formula  symmetry  functional  remark  highest zone-center phonon [cm⁻¹]
Mg2ScTaN4  P2/m  r2SCAN  has imaginary modes; without LO-TO splitting  708